Calculations on the aqueous cleavage of the Si-O bond of Si(CH3)F2-OSiH3 (a cluster model of a low-k organosilicate) by acid hydrolysis with H3O⁺ (3 further explicit waters, etchant at 1 mol/L, an alternative to the lowest path found, associative path) with ωB97M-V/C-PCM//B3LYP-D4 (remark: this method missed its lab check; probably too high, as the hydronium must stay beside the bond) yield a Gibbs energy of activation at 25 °C taken as the largest increase from the reactants or any preceding minimum of 114.6 kJ mol⁻¹.